Simulation summary

The Al_Y–Ca_Y complex in cubic Y₂O₃ (charge -1, on the Y site with 6 O at 2.25 to 2.33 Å, atom: Ca with 6 O at 2.28 to 2.57 Å, part of the defect) was studied in r2SCAN ΔSCF (remark: such values missed their lab check, which had only other elements), where its Ca 2p core-level binding energy shift relative to substitutional Ca on the Y site in charge state -1 equals 0.23 eV, its initial-state contribution to the Ca 2p core-level shift relative to substitutional Ca on the Y site in charge state -1 equals 0.27 eV and its final-state contribution to the Ca 2p core-level shift relative to Ca on the Y site in charge state -1 equals -0.04 eV.